{"formula": "Y-Sc-Ni compound Y2ScNi9", "sg": "No. 166", "xc": "r2SCAN meta-GGA", "density [g/cm³]": 7.543, "mean distance to the nearest neighbour [Å]": 2.503, "lattice constant a [Å]": 4.872, "lattice constant c [Å]": 24.13, "mean distance from the Ni site to its first shell of neighbours [Å]": 2.435}
{"formula": "Ni6InGaN (nickel indium gallium nitride)", "sg": "No. 131", "xc": "PET-OMat-S (machine-learned potential)", "bulk modulus [GPa]": 172}
{"formula": "Rb2PuO2Cl4", "sg": "C2/m", "xc": "r2SCANh", "largest spin moment on one atom [μB]": 2.263}
{"formula": "In-Pd-Sn-Pb compound In4Pd6SnPb", "sg": "No. 12", "xc": "rev-vdW-DF2", "density of states within about 0.4 eV of the Fermi level [states/eV per atom]": 0.327}
{"formula": "Rb3SiTe3", "sg": "C2/m", "xc": "DFT (PBEsol)", "hole mass (harmonic mean over directions) [m_e]": 0.829, "shear modulus (Hill average) [GPa]": 8.39, "Young's modulus (Hill average) [GPa]": 21.06, "Poisson's ratio (Hill average)": 0.254, "longitudinal speed of sound in a polycrystal [km/s]": 2.535}
{"formula": "Ga2Al5P7 (gallium aluminum phosphide)", "sg": "No. 160", "case": "-2% uniaxial strain along [11-20]", "xc": "r2SCAN meta-GGA", "mean electron mass [m_e]": 0.35}
{"formula": "Sc-Pd-Pt-Ga compound Sc4PdPt2Ga", "sg": "No. 166", "xc": "r2SCAN-L", "energy of formation [eV/atom]": -0.99}
{"formula": "Co6Li2CdSi3 (cobalt lithium cadmium silicide)", "sg": "No. 65", "xc": "DFT (PBEsol)", "energy of formation [eV/atom]": -0.29}
{"formula": "Pt-Pd-Hg-In compound PtPdHgIn", "sg": "No. 47", "xc": "optB86b-vdW", "remark": "doubtful: it includes the strain energy of another functional's geometry", "energy of formation [eV/atom]": -0.26}
{"formula": "CoRh2Se4 (cobalt rhodium selenide)", "sg": "No. 12", "case": "+1.8% shear strain between [001] and [010]", "xc": "DFT (PBEsol)", "density of states within about 0.2 eV of the Fermi level [states/eV per atom]": 0.692, "spin polarisation near the Fermi level [%]": -16.43, "largest spin moment on one atom [μB]": 0.555, "energy relative to the unstrained cell [meV/atom]": 0.784, "shear stress [GPa]": 0.805}
{"formula": "C4H5BrN2O", "sg": "No. 2", "case": "at 3 GPa", "xc": "rVV10", "remark": "without LO-TO splitting", "top optical phonon [cm-1]": 3504}
{"formula": "C4H5AsO4S", "sg": "No. 2", "xc": "DFT-LDA", "calculated band gap [eV]": 2.53}
{"formula": "Mg-Pt-In compound Mg3Pt2In2", "sg": "No. 166", "xc": "DFT (PBEsol)", "energy of formation [eV/atom]": -0.57}
{"formula": "MgCd3SSe3", "sg": "No. 156", "case": "-1.5% biaxial strain in the (0001) plane", "xc": "DFT (PBEsol)", "mean electron mass [m_e]": 0.11}
{"formula": "U-Ru-Ga compound U2RuGa8", "sg": "No. 123", "case": "+2.4% uniaxial strain along [001]", "xc": "PBEsol+SOC", "remark": "not the ground state; doubtful", "density of states within about 0.4 eV of the Fermi level [states/eV per atom]": 1.173, "largest spin moment on one atom [μB]": 1.080, "largest orbital moment on one atom, in size [μB]": 1.248}
{"formula": "CrMn2Co", "sg": "Fm-3m", "xc": "MEAM (force field)", "shear modulus (Hill average) [GPa]": 55.54, "Young's modulus (Hill average) [GPa]": 149.9, "elastic constant C11 [GPa]": 199.7, "elastic constant C12 [GPa]": 149.5, "elastic constant C44 [GPa]": 93.72, "Poisson's ratio (Hill average)": 0.350}